Calculated properties

ScSbGa2O6 (space group #27); r²SCAN (remark: doubtful: the cell and its end members may not have kept one structure); energy of mixing ΔE_mix (reference states: ScGaO3 and SbGaO3, both in space group Pcca) 23.77 meV atom⁻¹